Task: estimate the LAK on r2SCAN geometries result for an In atom (bonded to 6 O; 2.63 Å from the defect) at interstitial H (charge +1; as a hydroxyl; nearest metals In at 2.5 Å, In at 2.6 Å, In at 2.7 Å, In at 2.8 Å and In at 3.2 Å) in amorphous InZnO_x (In/Zn = 5/1) (remark: such values missed their lab check, which had only other elements; a learned potential made the glass; the sign means little, as η is near 1).
Answer: nuclear quadrupole interaction constant C_Q(¹¹⁵In) -164 MHz

Task: estimate the r2SCAN result for an In atom (bonded to 5 O; 3.37 Å from the defect) at interstitial H (charge -1; as H on metal; nearest metals Ga at 1.7 Å, In at 1.9 Å, Ga at 3.0 Å, In at 3.2 Å and In at 3.4 Å) in amorphous InGaO_x (In/Ga = 2/1) (remark: such values missed their lab check, which had only other elements; a learned potential made the glass; the structure isn't a minimum in HSE06; usually not the lowest form at this charge).
Answer: nuclear quadrupole interaction constant C_Q(¹¹⁵In) 117 MHz and electric field gradient asymmetry parameter 0.50

Q: What does LAK on r2SCAN geometries give for an In atom (bonded to 6 O; 2.68 Å from the defect) at interstitial H (charge +1; as a hydroxyl; nearest metals In at 2.7 Å, In at 2.7 Å, In at 2.7 Å, In at 3.2 Å and In at 3.8 Å) in amorphous In2O3 (remark: such values missed their lab check, which had only other elements; a learned potential made the glass; the structure isn't a minimum in HSE06)?
A: The nuclear quadrupole interaction constant C_Q(¹¹⁵In) is 240 MHz.

Task: estimate the HSE06 on r2SCAN geometries result for an In atom (with a share of the trapped electrons; neighbours O at 2.07, 2.09 and 2.20 Å; nearest metal In at 2.86 Å; 1.93 Å from the defect) at an O vacancy (charge 0; the missing O was bonded to 4 In; nearest metals In at 1.5 Å, In at 1.9 Å, In at 2.4 Å, In at 2.6 Å and In at 3.7 Å) in a-InGaZnO (In:Ga:Zn = 10:1:1) (remark: such values missed their lab check, which had only other elements; a learned potential made the glass; includes a lasting rearrangement of the glass).
Answer: nuclear quadrupole interaction constant C_Q(¹¹⁵In) 257 MHz and electric field gradient asymmetry parameter 0.81

Q: What does r2SCAN give for an In atom (bonded to 6 O; 3.53 Å from the defect) at an O vacancy holding one H (charge -1; as H on metal; the missing O was bonded to 2 In, 1 Ga and 1 Zn; nearest metals In at 1.8 Å, In at 2.2 Å, Ga at 2.4 Å, Zn at 2.8 Å and Zn at 3.4 Å) in a-InGaZnO (In:Ga:Zn = 2:1:3) (remark: such values missed their lab check, which had only other elements; a learned potential made the glass; it may ionize in a larger cell; metals trap two of the electrons, and in HSE06 such forms are almost never as stable as charge +1; includes a lasting rearrangement of the glass)?
A: The nuclear quadrupole interaction constant C_Q(¹¹⁵In) is -275 MHz and the electric field gradient asymmetry parameter is 0.15.

Task: estimate the HSE06 on r2SCAN geometries result for an In atom (bonded to 5 O and 1 H; to 6 O without the defect; 2.32 Å from the defect) at an O vacancy holding one H (charge +1; as H on metal; the missing O was bonded to 2 In and 1 Ga; nearest metals Ga at 1.7 Å, In at 2.1 Å, In at 2.3 Å, Ga at 3.4 Å and Ga at 3.5 Å) in amorphous InGaO_x (In/Ga = 1/2) (remark: such values missed their lab check, which had only other elements; a learned potential made the glass).
Answer: nuclear quadrupole interaction constant C_Q(¹¹⁵In) 342 MHz

Q: What does HSE06 on r2SCAN geometries give for an In atom (bonded to 5 O at 2.04 to 2.27 Å) in a-InGaZnO (In:Ga:Zn = 3:2:1) (defect-free, quenched sample 7) (remark: such values missed their lab check, which had only other elements; a learned potential made the glass)?
A: The nuclear quadrupole interaction constant C_Q(¹¹⁵In) is -264 MHz.

Q: What does r2SCAN give for an In atom (neighbours O at 2.10, 2.10, 2.22, 2.34 and 2.43 Å; H at 1.82 Å; nearest metal In at 3.23 Å; 1.82 Å from the defect) at interstitial H (charge -1; as H on metal; nearest metals In at 1.8 Å, In at 1.9 Å, Ga at 2.8 Å, In at 3.1 Å and In at 3.4 Å) in amorphous In-Ga oxide (In:Ga = 3:1) (remark: such values missed their lab check, which had only other elements; a learned potential made the glass; usually not the lowest form at this charge)?
A: The nuclear quadrupole interaction constant C_Q(¹¹⁵In) is -282 MHz and the electric field gradient asymmetry parameter is 0.83.

Q: What does r2SCAN give for an In atom (bonded to 5 O at 2.14 to 2.24 Å) in amorphous In-Zn oxide (In:Zn = 1:1) (defect-free, quenched sample 7) (remark: such values missed their lab check, which had only other elements; a learned potential made the glass)?
A: The nuclear quadrupole interaction constant C_Q(¹¹⁵In) is 229 MHz and the electric field gradient asymmetry parameter is 0.40.

Task: estimate the HSE06 on r2SCAN geometries result for an In atom (bonded to 6 O; 3.87 Å from the defect) at interstitial H (charge -1; as H on metal; nearest metals Ga at 1.6 Å, In at 2.0 Å, Zn at 3.0 Å, Ga at 3.1 Å and In at 3.5 Å) in amorphous In-Ga-Zn oxide (In:Ga:Zn = 2:3:1) (remark: such values missed their lab check, which had only other elements; a learned potential made the glass; usually not the lowest form at this charge; includes a lasting rearrangement of the glass; the sign means little, as η is near 1).
Answer: nuclear quadrupole interaction constant C_Q(¹¹⁵In) -137 MHz

Q: What does HSE06 on r2SCAN geometries give for an In atom (with a share of the trapped electrons; neighbours O at 2.14, 2.15, 2.18 and 2.39 Å; nearest metal In at 2.98 Å; 2.41 Å from the defect) at interstitial H (charge -1; as a hydroxyl; nearest metals In at 2.4 Å, In at 2.5 Å, Zn at 2.6 Å, In at 2.7 Å and In at 2.8 Å) in amorphous InZnO_x (In/Zn = 2/1) (remark: such values missed their lab check, which had only other elements; a learned potential made the glass; it may ionize in a larger cell; metals trap two of the electrons, and in HSE06 such forms are almost never as stable as charge +1; includes a lasting rearrangement of the glass; the sign means little, as η is near 1)?
A: The nuclear quadrupole interaction constant C_Q(¹¹⁵In) is -186 MHz and the electric field gradient asymmetry parameter is 1.